{"formula": "trigonal Al1 O9 Sr3 Ti2", "sg": "P-3m1", "case": "neutral vacancy on the O sublattice (VO) (next to 2 Ti), 45-atom cell", "xc": "PBEsol", "D(E) averaged from about 0.4 eV below to about 0.4 eV above EF [states/eV per atom]": 0.276}